Calculated properties

In4AlP2Sb3 in C2, #5 / PBEsol / volume: 29.3 Å³/atom